Compound & Theory & Ti-F distance (reacting bond in the first reactant) [Å] & Ti-F Mayer bond order (reacting bond in the first reactant) & Hirshfeld charge on the Ti in the first reactant [e] & Zn-C distance (reacting bond in the second reactant) [Å] & Zn-C Mayer bond order (reacting bond in the second reactant) & Hirshfeld charge on the Zn in the second reactant [e] \\
\hline
Ti(C$_2$H$_5$)$_2$F$_2$ + Zn(C$_2$H$_5$)$_2$ → Ti(C$_2$H$_5$)$_3$F + Zn(C$_2$H$_5$)F (gas-phase ligand exchange) & ωB97X-D3(BJ) & 1.77 & 0.94 & 0.63 & 1.96 & 0.97 & 0.48 \\